| formula | space group | experiment | functional | result |
|---|---|---|---|---|
| orthorhombic ScFeB4 | Cmmm, No. 65 | - | DFT-r2SCAN | theoretical density 4.66 g/cm^3; atomization energy per atom 6.21 eV atom⁻¹; density of states at the Fermi level 0.25 per eV per atom |
| hexagonal ScVB4 | P6/mmm, No. 191 | - | DFT-r2SCAN | theoretical density 4.39 g/cm^3; E_compound − E_competing phases -32 meV atom⁻¹; atomization energy per atom 6.46 eV atom⁻¹; density of states at the Fermi level 0.21 per eV per atom |
| rhombohedral In2TeSe | R-3m, No. 166 | - | DFT-PBE | theoretical density 6.36 g/cm^3; E_compound − E_competing phases 83 meV atom⁻¹; atomization energy per atom 2.77 eV atom⁻¹; density of states at the Fermi level 0.51 per eV per atom |
| Na2ZrTeO6 | R-3 | - | DFT-r2SCAN | theoretical density 4.99 g/cm^3; E_compound − E_competing phases -29 meV atom⁻¹; atomization energy per atom 4.96 eV atom⁻¹ |
| tetragonal Rh3CdIn2 | P4/mmm, No. 123 | - | DFT-r2SCAN | theoretical density 11.01 g/cm^3; atomization energy per atom 4.14 eV atom⁻¹; density of states at the Fermi level 0.206 per eV per atom |
| trigonal sodium hexafluorohafnate | P-3m1, No. 164 | - | DFT-r2SCAN | theoretical density 4.37 g/cm^3; E_compound − E_competing phases 117 meV atom⁻¹; atomization energy per atom 5.08 eV atom⁻¹ |
| wolframite-type magnesium tungstate | P2/c, No. 13 | density = 6.89 g/cm³ | rev-vdW-DF2 | theoretical density 6.80 g/cm^3; E_compound − E_competing phases -100 meV atom⁻¹ |
| IBrCl | P-1 | - | rev-vdW-DF2 | theoretical density 3.92 g/cm^3; E_compound − E_competing phases 41 meV atom⁻¹ |
| hexagonal lead telluride | P63/mmc, No. 194 | PbTe (Fm-3m): cohesive energy = 465 kJ/mol (heats of formation); PbTe (cubic, Fm-3m): density = 8242 kg/m³ (300 K) | r2SCAN+rVV10 | theoretical density 8.06 g/cm^3; E_compound − E_competing phases 14 meV atom⁻¹; atomization energy per atom 3.26 eV atom⁻¹ |
| orthorhombic Sr3Al2Ge2 | Immm, No. 71 | - | DFT-r2SCAN | theoretical density 3.87 g/cm^3; E_compound − E_competing phases -55 meV atom⁻¹; atomization energy per atom 3.51 eV atom⁻¹; density of states at the Fermi level 0.27 per eV per atom |
| orthorhombic lithium dititanate | Ccc2, No. 37 | Li2Ti2O5 (cubic): density = 3.5 g/cm³ | DFT-r2SCAN | theoretical density 2.54 g/cm^3; E_compound − E_competing phases 84 meV atom⁻¹; atomization energy per atom 5.91 eV atom⁻¹ |
| Li2BiTa3S6 | C2/m | - | optB86b-vdW | theoretical density 7.13 g/cm^3; E_compound − E_competing phases 133 meV atom⁻¹; density of states at the Fermi level 0.04 per eV per atom |